Computed values

r2SCAN gives a neutral Ru antisite on the Na site in Na1 O6 Ru1 Sr2 [P2<sub>1</sub>/c] (40-atom cell) a calculated occupied-unoccupied gap of 0.108 eV.
LDA predicts that a sheet of Mn1 Rh1 Se4 [P2/m] (2 layers) has a net spin moment of 0.47 Bohr magnetons per atom.
r2SCAN gives Al1 Mo8 Ni3 Rh4 [I4/mmm] a density of 10.24 g cm⁻³, an average nearest-neighbour interatomic distance of 2.672 angstrom, an a-axis lattice constant of 5.400 angstrom, a c lattice constant of 15.37 angstrom, an Al–neighbour distance averaged over the 12 closest atoms of 2.698 angstrom and a Ni–neighbour distance averaged over the 12 closest atoms of 2.680 angstrom.
SCAN predicts that the (100) surface of Li2SrAsH [Cmcm] (4.2 Å film) has a calculated band-gap energy of 1.79 eV.
PBEsol gives Ba-site Gd in Ruddlesden-Popper Ba<sub>2</sub>ZrO<sub>4</sub> (1 in 10) (remark: doubtful) a total spin magnetic moment of the cell of 6.888 μ_B and a largest single-site spin moment (m<sub>max</sub>) of 6.740 μ_B.
PBEsol predicts that the neutral Ta vacancy (site 2 of 5) in C1 N5 Ta5 V1 [P3m1] (48-atom cell) has a mean density of states in a window of roughly ±0.4 eV centred on E<sub>F</sub> of 0.301 states/eV per atom.
MACE-MPA-0 (machine-learned potential) gives Al-site Hg in sodalite-type Ca<sub>4</sub>Al<sub>6</sub>O<sub>13</sub> (1 in 12) a substitution energy E<sub>sub</sub> of 7.82 eV.
optB86b-vdW predicts that Sn-site Y in Sn1 Ti2 [P6<sub>3</sub>/mmc] (1 in 12) (remark: doubtful: the average over energy may be far from the value at the Fermi level itself, and can even change the other way) has a mean density of states in a window of roughly ±0.4 eV centred on E<sub>F</sub> of 1.039 states/eV per atom.
HSE06 predicts that InAl4As3Sb2 [Imm2] has a volume of 26.4 Å³ per atom.
HSE06 gives Ti-site W (site 1 of 2) in γ-Ti<sub>3</sub>O<sub>5</sub> (16.7% W) (remark: doubtful: a missing or small moment may come from starting with too little spin, or none) a mean density of states in a window of roughly ±0.4 eV centred on E<sub>F</sub> of 0.085 states/eV per atom.
r2SCAN gives As4 Ga5 In1 P2 [Pm] a density of 5.015 g cm⁻³, an average nearest-neighbour interatomic distance of 2.422 angstrom, an a-axis lattice constant of 6.947 angstrom, a cell length b of 4.003 angstrom, a c lattice constant of 9.825 angstrom and a β angle of the conventional unit cell of 90.02 degrees.
r2SCAN gives Ir1 Ru1 Se6 Y8 [Immm] a Ru–neighbour distance averaged over the 6 closest atoms of 2.752 angstrom.